Computed values

compound & symmetry & measured & functional & formation enthalpy [eV atom⁻¹] \\
\hline
Ag$_{7}$AuSi$_{2}$O$_{8}$ & No. 1 & - & r2SCAN meta-GGA & -1.09 \\
SrZn4Se5 & P213 & - & r2SCAN meta-GGA & -1.08 \\
CsIn$_{2}$Te$_{4}$ & No. 12 & - & r2SCAN+rVV10 & -0.57 \\
4H-InN & No. 186 & InN (wurtzite, P63mc): formation enthalpy = -21 kJ/mol (298 K) & r2SCAN+rVV10 & -0.14 \\